Calculated properties

compound; space group; theory; interband ε2 (0.5 eV); interband ε2 (0.75 eV); interband ε2 (1 eV); interband ε2 (1.25 eV); interband ε2 (1.5 eV); interband ε2 (2 eV)
Li2Ba2Cd; #71; r²SCAN; 44; 38; 24; 22; 18; 11